| Crystal | Space group | Case | Functional | Remark | Volume [Å³ per atom] |
|---|---|---|---|---|---|
| Na<sub>6</sub>CdSn<sub>2</sub> | C2/m, no. 12 | (100) plane strained biaxially by -2% | r²SCAN | - | 28.0 |
| TaWMo4CuIr | Pmm2 | +2% biaxial strain in the (010) plane | HISS | - | 15.5 |
| CuSc<sub>4</sub>MnSe<sub>8</sub> | R3m, no. 160 | - | HSE06 | - | 24.1 |
| ScMn<sub>3</sub>Pt<sub>12</sub> | P4/mmm, no. 123 | - | MACE-MPA-0 (machine-learned potential) | - | 15.4 |
| Pb3SnSe3Te | Amm2 | - | PBEsol | - | 29.1 |
| V<sub>5</sub>Sb<sub>4</sub> | I4/m, no. 87 | - | MACE-MPA-0 (machine-learned potential) | - | 18.9 |
| Zr<sub>8</sub>Cr | I4/mmm, no. 139 | - | r²SCAN+rVV10 | - | 21.5 |
| Zr<sub>3</sub>Pd<sub>2</sub>Si<sub>4</sub> | C2/m, no. 12 | - | PET-OMat-S (machine-learned potential) | - | 16.9 |
| GeSe<sub>2</sub> | Pbcn, no. 60 | - | MACE-MPA-0 (machine-learned potential) | - | 25.5 |
| Sc2AuGe3 | P3m1 | - | PBEsol | - | 17.8 |
| NbCu<sub>7</sub> | Fm-3m, no. 225 | - | r²SCAN | - | 12.6 |
| Mg<sub>3</sub>TaO<sub>4</sub> | Cmmm, no. 65 | - | PBEsol | - | 9.8 |
| LiSrHfNbO6 | F-43m | - | MACE-MPA-0+D3(BJ) (machine-learned potential) | - | 13.3 |
| Rb<sub>2</sub>CaMgSb<sub>2</sub> | P-4m2, no. 115 | -0.5% [001] uniaxial strain | HSE06 | - | 37.4 |
| AlS | I4/mmm | - | HSE06 | - | 17.2 |
| MnGe<sub>2</sub> | I4/mmm, no. 139 | - | HSE06 | doubtful | 17.2 |